1. Mg3Mo2O11Se (P-1, no. 2): r²SCAN shear elastic modulus 51.1 GPa, modulus of elasticity in tension 132 GPa, Poisson's ratio (μ) 0.29, calculated density 4.20 g/cc, bulk modulus (K) 104 GPa, universal elastic anisotropy (AU) 0.30
2. Cu3AlTe4 (P-43m): r²SCAN ε2^inter(0.5 eV) 50, ε2^inter(0.75 eV) 14, ε2^inter(1 eV) 5.4, ε2^inter(1.25 eV) 2.7, ε2^inter(1.5 eV) 1.8, ε2^inter(2 eV) 0.70